DFT results

When Ca5Si2O8(SO4) (Pnma) is calculated with r2SCAN meta-GGA, the average on-site harmonic force constant for calcium is 137 N/m, the average on-site harmonic force constant for silicon is 738 N/m, the average on-site harmonic force constant for sulfur is 1253 N/m and the average on-site harmonic force constant for oxygen is 299 N/m.
When BiCaO3 (R3) is calculated with r2SCAN meta-GGA, the average on-site harmonic force constant for calcium is 133 N/m, the average on-site harmonic force constant for bismuth is 315 N/m and the average on-site harmonic force constant for oxygen is 146 N/m.